{"formula": "Ta6W5Mo", "sg": "Immm", "xc": "PET-OMAD-S (machine-learned potential)", "Hill shear modulus [GPa]": 57.83, "E_Hill [GPa]": 160.0, "Poisson's ratio from the Hill-averaged bulk and shear moduli": 0.384, "polycrystalline longitudinal sound velocity [km s⁻¹]": 4.172, "S-wave velocity of the polycrystalline material [km s⁻¹]": 1.811, "Debye temperature from elastic wave velocities [K]": 239.3}
{"formula": "half-Heusler TaIrGe", "xc": "PET-MAD-S 1.6 (machine-learned potential)", "Hill shear modulus [GPa]": 78.87, "E_Hill [GPa]": 207.8, "C11 [GPa]": 263.9, "C12 [GPa]": 151.9, "C44 [GPa]": 99.21, "Poisson's ratio from the Hill-averaged bulk and shear moduli": 0.317}